First-principles data

| Compound | System | Functional | Remark | E_B(Zr 3d5/2) − E_B(substrate Zr 3d5/2) [eV] |
|---|---|---|---|---|
| clean (-111)-oriented monoclinic ZrO2 surface | surface Zr atom (bonded to 6 O, and to Cl of the adsorbate; 1.3 Å below the adsorbate-free surface's top heavy atom; one of 4 alike) beside reacted SiCl4 (split into Cl3Si (on O and Zr) and Cl (on Zr)), at a coverage of 0.75/nm² | PBEsol ΔSCF on r2SCAN+rVV10 geometries | its lab check passed, but had no case like this; other products may be lower; less sure for a transition metal in a compound | 0.05 |